Calculated properties

With PBEsol, we obtain for RbScTe₂ in P6₃/mmc, No. 194 a heat of formation of -1.23 eV atom⁻¹. Calculations on CaLaPd₂Pb₂ in P3̄m1, No. 164 with r²SCAN yield a heat of formation of -0.73 eV atom⁻¹. With MACE-MPA-0 (machine-learned potential), we obtain for InGa₅P₂Sb₄ in P3m1, No. 156 a heat of formation of -0.16 eV atom⁻¹. Calculations on CO₂ in Fm3̄m, No. 225 with LDA yield a heat of formation of 1.70 eV atom⁻¹. Calculations on Al2GaP2As in I4mm with LDA yield a heat of formation of -0.25 eV atom⁻¹. With r²SCAN, we obtain for Hg₈Se₃Te₅ in P3m1, No. 156 a heat of formation of -0.19 eV atom⁻¹. Calculations on Ba₂ScBiO₆ in Fm3̄m, No. 225 with PBEsol yield a heat of formation of -2.56 eV atom⁻¹. Calculations on Ga₃AlBSb₅ in R3m, No. 160 with BEEF-vdW yield a heat of formation of 0.05 eV atom⁻¹. With PET-OMat-S (machine-learned potential), we obtain for MnCu₂NiTe₄ in P4̄2m, No. 111 a heat of formation of -0.13 eV atom⁻¹. With LDA, we obtain for La2Sc4P2S in Cm (remark: doubtful: it includes the strain energy of another functional's geometry) a heat of formation of -1.15 eV atom⁻¹. Calculations on Ru₂PtPdNi₄ in Pmm2, No. 25 with r²SCAN yield a heat of formation of 0.19 eV atom⁻¹. With BLYP, we obtain for MnFe₂Sn in P4/mmm, No. 123 (remark: doubtful: it includes the strain energy of another functional's geometry) a heat of formation of 0.37 eV atom⁻¹. Calculations on β-quartz-type AlPO₄ with TPSS (remark: doubtful: it includes the strain energy of another functional's geometry) yield a heat of formation of -2.68 eV atom⁻¹. Experimentally, AlPO4 (phase not stated) has a formation enthalpy of -1733.8 kJ/mol (single crystal, 298 K). With r²SCAN, we obtain for RbKNaCuF₆ in F4̄3m, No. 216 a heat of formation of -2.61 eV atom⁻¹. With vdW-DF2, we obtain for BaLaCuS2Se in Cmcm (remark: doubtful: it includes the strain energy of another functional's geometry) a heat of formation of -1.83 eV atom⁻¹. Calculations on Li6PO5Cl in F-43m with PBEsol yield a heat of formation of -2.25 eV atom⁻¹. With r2SCAN+D4, we obtain for C₈H₆N₂O₂Te₄ in P1̄, No. 2 (remark: doubtful: it includes the strain energy of another functional's geometry) a heat of formation of 0.00 eV atom⁻¹. Calculations on Mn12Ge5 in R32 with r²SCAN (remark: doubtful: it includes the strain energy of another functional's geometry) yield a heat of formation of 0.05 eV atom⁻¹. With N12, we obtain for BaPbAl4Se4Te4 in C222 a heat of formation of -0.74 eV atom⁻¹. With LDA, we obtain for C₅H₄I₂OS₂ in C2/c, No. 15 (remark: doubtful: it includes the strain energy of another functional's geometry) a heat of formation of -0.20 eV atom⁻¹. With PET-OMAD-S (machine-learned potential), we obtain for Al₂Ga₂BP₅ in R3m, No. 160 (R3m order with 29% unlike pairs) a heat of formation of -0.32 eV atom⁻¹. Calculations on PtBiSe in Pmn2₁, No. 31 with r²SCAN yield a heat of formation of -0.37 eV atom⁻¹. Calculations on RuPdGe₂Si₂ in R3̄m, No. 166 with r2SCAN-L (remark: doubtful: it includes the strain energy of another functional's geometry) yield a heat of formation of -0.03 eV atom⁻¹. Calculations on Cu₄NiAl₅ in P4/mmm, No. 123 with HSE06 yield a heat of formation of -0.29 eV atom⁻¹.